Simulation summary

Formula  Symmetry  Theory  Remark  Surface energy σ [J/m²]
YFe₃(0001)  R3̄m, #166  r2SCAN meta-GGA  -  1.62
Tl₂Sb₂TeSeS₂(101)  P1̄, #2  r2SCAN+rVV10  perhaps lowered by a distortion  0.26
Li₅InO₄(110)  Pmmn, #59  r2SCAN meta-GGA  -  0.81
Co₇Zn(111)  Fm3̄m, #225  r2SCAN meta-GGA  -  2.10